DFT results

Task: estimate the DFT-HSE06 result for a (001) slab of SrCaInN (space group Cmcm) (4.9 Å slab) (remark: doubtful).
Answer: computed E_g^dir 0.347 eV

Q: What does DFT-HSE06 give for TiNi2Al (space group P6_3/mmc)?
A: The average DOS within approximately ±0.4 eV of the Fermi level is 0.494 states/eV per atom.

Q: What does PET-OMat-S (machine-learned potential) give for a (100) slab of CdZn4Te5 (space group I-4) (19.4 Å slab)?
A: The specific surface energy is 0.4 J/m².

Task: estimate the DFT-PBEsol result for neutral Te_Ge in Sc7Ge2Te2 (space group Imm2) (33-atom cell, chemical potentials of the pure elements).
Answer: formation energy 0.0 eV